When interstitial B in β-Ga2O3 (space group C2/m) is calculated with DFT-r2SCAN (remark: this charge state isn't settled), the B–O nearest-neighbour bond length for charge +3 is 1.49 Å and the B–O nearest-neighbour bond length for charge +1 is 1.35 Å.
When interstitial B in Dy2O3 (space group Ia-3) is calculated with DFT-HSE06, the B–O nearest-neighbour bond length for charge +3 is 1.38 Å, the B–O nearest-neighbour bond length for charge +1 is 1.40 Å, the B–O nearest-neighbour bond length for charge 0 is 1.48 Å and the B–O nearest-neighbour bond length for charge -1 is 1.56 Å.
When a B-for-Ti substitution in rhombohedral barium titanate is calculated with DFT-r2SCAN (remark: this charge state isn't settled), the B–O nearest-neighbour bond length for charge +3 is 1.44 Å, the Δr(B) from the lattice site, q = +3 is 0.83 Å, the B–O nearest-neighbour bond length for charge +2 is 1.44 Å, the Δr(B) from the lattice site, q = +2 is 0.75 Å, the B–O nearest-neighbour bond length for charge -1 is 1.39 Å and the Δr(B) from the lattice site, q = -1 is 1.00 Å.
When a B-for-F substitution in trigonal yttrium oxyfluoride is calculated with DFT-HSE06, the B–O nearest-neighbour bond length for charge +4 is 1.38 Å, the Δr(B) from the lattice site, q = +4 is 1.52 Å, the B–O nearest-neighbour bond length for charge +2 is 1.41 Å, the Δr(B) from the lattice site, q = +2 is 0.89 Å, the B–O nearest-neighbour bond length for charge +1 is 1.35 Å and the Δr(B) from the lattice site, q = +1 is 0.92 Å.
We ran DD-RSH-CAM on B on O's site in HfZrO4 (space group P-1) (an ordered alloy, on the 2i site with 1 Hf + 2 Zr + 1 O neighbours at a mean 2.20 Å) and found that its B–O nearest-neighbour bond length for charge +5 is 1.44 Å, its Δr(B) from the lattice site, q = +5 is 2.06 Å, its B–O nearest-neighbour bond length for charge +3 is 1.47 Å, its Δr(B) from the lattice site, q = +3 is 1.36 Å, its B–O nearest-neighbour bond length for charge +1 is 1.51 Å and its Δr(B) from the lattice site, q = +1 is 1.44 Å.
When B on Al's site in α-Al2O3 (space group R-3c) is calculated with DFT-HSE06, the B–O nearest-neighbour bond length for charge 0 is 1.41 Å, the Δr(B) from the lattice site, q = 0 is 0.81 Å, the B–O nearest-neighbour bond length for charge -2 is 1.59 Å and the Δr(B) from the lattice site, q = -2 is 1.37 Å.
We ran DFT-HSE06 on a B-for-O substitution in indium gallium zinc oxide (space group R3m) (at the 3a Wyckoff position with 3 Ga nearest neighbours, average distance 1.91 Å) (remark: this charge state isn't settled) and found that its B–O nearest-neighbour bond length for charge +5 is 1.37 Å, its Δr(B) from the lattice site, q = +5 is 2.48 Å, its B–O nearest-neighbour bond length for charge +3 is 1.39 Å and its Δr(B) from the lattice site, q = +3 is 2.55 Å.
When a B-for-O substitution in cassiterite (tin dioxide) is calculated with DD-RSH-CAM (remark: this charge state isn't settled), the B–O nearest-neighbour bond length for charge +5 is 1.47 Å, the Δr(B) from the lattice site, q = +5 is 1.84 Å, the B–O nearest-neighbour bond length for charge +3 is 1.49 Å, the Δr(B) from the lattice site, q = +3 is 2.99 Å, the B–O nearest-neighbour bond length for charge +2 is 1.46 Å and the Δr(B) from the lattice site, q = +2 is 3.11 Å.
We ran DFT-HSE06 on interstitial B in Si2ON2 (space group Cmc21) and found that its B–O nearest-neighbour bond length for charge -3 is 1.46 Å.
We ran DFT-r2SCAN on B on Y's site in cubic Y2O3 (space group Ia-3) (on the 8a site with 6 O neighbours at a mean 2.28 Å) and found that its B–O nearest-neighbour bond length for charge +4 is 1.41 Å, its Δr(B) from the lattice site, q = +4 is 1.15 Å, its B–O nearest-neighbour bond length for charge +1 is 1.39 Å, its Δr(B) from the lattice site, q = +1 is 1.22 Å, its B–O nearest-neighbour bond length for charge 0 is 1.39 Å and its Δr(B) from the lattice site, q = 0 is 1.22 Å.
We ran DD-RSH-CAM on a B-for-W substitution in tungsten trioxide (space group P21/c) (remark: this charge state isn't settled) and found that its B–O nearest-neighbour bond length for charge +3 is 1.35 Å, its Δr(B) from the lattice site, q = +3 is 1.50 Å, its B–O nearest-neighbour bond length for charge +2 is 1.35 Å, its Δr(B) from the lattice site, q = +2 is 1.44 Å, its B–O nearest-neighbour bond length for charge 0 is 1.39 Å and its Δr(B) from the lattice site, q = 0 is 1.05 Å.
When B on Ta's site in B-Ta2O5 (space group C2/c) is calculated with DFT-r2SCAN (remark: this charge state isn't settled), the B–O nearest-neighbour bond length for charge +1 is 1.44 Å, the Δr(B) from the lattice site, q = +1 is 0.95 Å, the B–O nearest-neighbour bond length for charge -2 is 1.35 Å and the Δr(B) from the lattice site, q = -2 is 1.12 Å.